DFT results

| compound | symmetry | system | functional | remark | result |
|---|---|---|---|---|---|
| orthorhombic platinum monosilicide (PtSi) | No. 62 | free-standing (010) slab, 0.9 nm thick,, 5 atomic layers, 300 K, current along [001] | RPBE on rescaled r²SCAN geometries | not checked against measurements | ballistic conductance per width (Fermi level shifted by -0.2 eV) 3.71 G₀/nm; ballistic conductance per width (Fermi level shifted by -0.1 eV) 3.25 G₀/nm; ballistic conductance per width (Fermi level shifted by +0.1 eV) 2.99 G₀/nm; ballistic conductance per width (Fermi level shifted by +0.2 eV) 3.79 G₀/nm |
| cubic copper (Cu) | No. 225 | free-standing (111) slab, 1.86 nm thick,, 9 atomic layers, with 9 F atoms/nm² adsorbed in an ordered layer on the top face, 300 K, current along [1-21] | RPBE on rescaled r²SCAN geometries | not checked against measurements | ballistic conductance per width 23.0 G₀/nm; ballistic conductance per cross-sectional area 0.934 ×10¹⁵ S/m²; ratio to the bulk's ballistic conductance per area 0.870; ratio to the bulk's conductivity (at the same constant relaxation time) 0.735; ratio to the clean film's ballistic conductance (along the same crystal direction) 0.889 |
| cubic elemental tantalum (Ta) | No. 229 | free-standing (110) slab, 0.47 nm thick,, 2 atomic layers, 300 K, current along [1-1-1] | PBEsol + non-self-consistent spin-orbit coupling on rescaled r²SCAN geometries | not checked against measurements | ballistic conductance per width 10.0 G₀/nm; ballistic conductance per cross-sectional area 1.68 ×10¹⁵ S/m²; ratio to the bulk's ballistic conductance per area 0.925; ratio to the bulk's conductivity (at the same constant relaxation time) 0.778 |
| cubic molybdenum (Mo) | No. 229 | free-standing (100) slab, 1.73 nm thick,, 11 atomic layers, 300 K, current along [001] | RPBE on rescaled r²SCAN geometries | not checked against measurements | ballistic conductance per width (Fermi level shifted by -0.2 eV) 16.0 G₀/nm; ballistic conductance per width (Fermi level shifted by -0.1 eV) 17.3 G₀/nm; ballistic conductance per width (Fermi level shifted by +0.1 eV) 19.6 G₀/nm; ballistic conductance per width (Fermi level shifted by +0.2 eV) 21.3 G₀/nm |
| cubic cobalt disilicide (CoSi2) | No. 225 | free-standing (111) slab, 1.23 nm thick,, 12 atomic layers, both faces Si-terminated and cut 0.77 Å above the next Co layer, with 8.2 N atoms/nm² adsorbed in an ordered layer on the top face, 300 K, current along [1-21] | RPBE on rescaled r²SCAN geometries | not checked against measurements | ballistic conductance per width (Fermi level shifted by -0.2 eV) 10.7 G₀/nm; ballistic conductance per width (Fermi level shifted by -0.1 eV) 11.1 G₀/nm; ballistic conductance per width (Fermi level shifted by +0.1 eV) 10.1 G₀/nm; ballistic conductance per width (Fermi level shifted by +0.2 eV) 8.98 G₀/nm |
| cubic wolfram (W) | No. 229 | free-standing (100) slab, 1.75 nm thick,, 11 atomic layers, 300 K, current along [001] | DFT-r2SCAN | not checked against measurements | ballistic conductance per width (Fermi level shifted by -0.2 eV) 17.3 G₀/nm; ballistic conductance per width (Fermi level shifted by -0.1 eV) 15.3 G₀/nm; ballistic conductance per width (Fermi level shifted by +0.1 eV) 16.5 G₀/nm; ballistic conductance per width (Fermi level shifted by +0.2 eV) 16.1 G₀/nm |
| cubic platinum (Pt) | No. 225 | free-standing (100) slab, 2.94 nm thick,, 15 atomic layers, 300 K, current along [011] | DFT-PBEsol | not checked against measurements | ballistic conductance per width (Fermi level shifted by -0.2 eV) 67.7 G₀/nm; ballistic conductance per width (Fermi level shifted by -0.1 eV) 67.7 G₀/nm; ballistic conductance per width (Fermi level shifted by +0.1 eV) 56.7 G₀/nm; ballistic conductance per width (Fermi level shifted by +0.2 eV) 50.5 G₀/nm |
| cubic cobalt monoaluminide (CoAl) | No. 221 | free-standing (110) slab, 4.99 nm thick,, 25 atomic layers, 300 K, current along [1-10] | r²SCAN on rescaled PBEsol geometries | not checked against measurements | ballistic conductance per width 21.4 G₀/nm; ballistic conductance per cross-sectional area 0.333 ×10¹⁵ S/m²; ratio to the bulk's ballistic conductance per area 0.877; ratio to the bulk's conductivity (at the same constant relaxation time) 0.739 |
| hexagonal molybdenum monophosphide (MoP) | No. 187 | free-standing (0001) slab, 4.93 nm thick,, 31 atomic layers, both faces Mo-terminated, 300 K, current along [1-100] | DFT-r2SCAN | not checked against measurements | ballistic conductance per width 36.6 G₀/nm; ballistic conductance per cross-sectional area 0.575 ×10¹⁵ S/m²; ratio to the bulk's ballistic conductance per area 0.969; ratio to the bulk's conductivity (at the same constant relaxation time) 0.779 |
| tetragonal niobium monoarsenide (NbAs) | No. 109 | free-standing (100) slab, 0.69 nm thick,, 4 atomic layers, with 2.4 H atoms/nm² adsorbed in an ordered layer on the top face, 300 K, current along [001] | PBEsol on rescaled r²SCAN geometries | not checked against measurements; a slightly lower magnetic state may exist | ballistic conductance per width 2.41 G₀/nm; ballistic conductance per cross-sectional area 0.271 ×10¹⁵ S/m²; ratio to the bulk's ballistic conductance per area 12.2; ratio to the bulk's conductivity (at the same constant relaxation time) 12.0 |
| cubic rhodium aluminide (RhAl) | No. 221 | free-standing (110) slab, 0.63 nm thick,, 3 atomic layers, with 8 H atoms/nm² adsorbed in an ordered layer on the top face, 300 K, current along [1-10] | DFT-r2SCAN | not checked against measurements | ballistic conductance per width (Fermi level shifted by -0.2 eV) 4.98 G₀/nm; ballistic conductance per width (Fermi level shifted by -0.1 eV) 5.30 G₀/nm; ballistic conductance per width (Fermi level shifted by +0.1 eV) 4.55 G₀/nm; ballistic conductance per width (Fermi level shifted by +0.2 eV) 4.12 G₀/nm |
| hexagonal dipalladium silicide (Pd2Si) | No. 189 | free-standing (10-10) slab, 0.56 nm thick,, 7 atomic layers, both faces Pd-terminated and cut 0.34 Å above the next Si layer, 300 K, current along [0001] | PBEsol on rescaled r²SCAN geometries | not checked against measurements | ballistic conductance per width (Fermi level shifted by -0.2 eV) 3.28 G₀/nm; ballistic conductance per width (Fermi level shifted by -0.1 eV) 3.24 G₀/nm; ballistic conductance per width (Fermi level shifted by +0.1 eV) 2.29 G₀/nm; ballistic conductance per width (Fermi level shifted by +0.2 eV) 2.27 G₀/nm |
| IrAl | Pm-3m | free-standing 0.64 nm thick (110) film, 3 atomic layers, with 7.9 O atoms/nm² adsorbed in an ordered layer on the top face, 300 K, current along [1-10] | RPBE on rescaled r²SCAN geometries | not checked against measurements | ballistic conductance per width 3.86 G₀/nm; ballistic conductance per cross-sectional area 0.465 ×10¹⁵ S/m²; ratio to the bulk's ballistic conductance per area 1.45; ratio to the bulk's conductivity (at the same constant relaxation time) 0.600; ratio to the clean film's ballistic conductance (along the same crystal direction) 0.543 |
| cubic iridium (Ir) | No. 225 | free-standing (111) slab, 0.67 nm thick,, 3 atomic layers, 300 K, current along [10-1] | DFT-r2SCAN | not checked against measurements | ballistic conductance per width (Fermi level shifted by -0.2 eV) 18.5 G₀/nm; ballistic conductance per width (Fermi level shifted by -0.1 eV) 18.2 G₀/nm; ballistic conductance per width (Fermi level shifted by +0.1 eV) 18.0 G₀/nm; ballistic conductance per width (Fermi level shifted by +0.2 eV) 17.3 G₀/nm |
| cubic elemental rhodium (Rh) | No. 225 | free-standing (111) slab, 1.76 nm thick,, 8 atomic layers, with 8 H atoms/nm² adsorbed in an ordered layer on the top face, 300 K, current along [1-21] | RPBE on rescaled r²SCAN geometries | not checked against measurements; functionals differ widely on its moments | ballistic conductance per width (Fermi level shifted by -0.2 eV) 39.8 G₀/nm; ballistic conductance per width (Fermi level shifted by -0.1 eV) 37.7 G₀/nm; ballistic conductance per width (Fermi level shifted by +0.1 eV) 38.4 G₀/nm; ballistic conductance per width (Fermi level shifted by +0.2 eV) 37.1 G₀/nm |
| orthorhombic titanium disilicide (TiSi2) | No. 70 | free-standing (001) slab, 0.64 nm thick,, with a the shortest axis and c the longest, 3 atomic layers, with 5.1 F atoms/nm² adsorbed in an ordered layer on the top face, 300 K, current along [1-10] | PBEsol on rescaled r²SCAN geometries | not checked against measurements; functionals differ widely on its moments | ballistic conductance per width 3.65 G₀/nm; ballistic conductance per cross-sectional area 0.444 ×10¹⁵ S/m²; ratio to the bulk's ballistic conductance per area 0.711; ratio to the bulk's conductivity (at the same constant relaxation time) 0.292; ratio to the clean film's ballistic conductance (along the same crystal direction) 0.872 |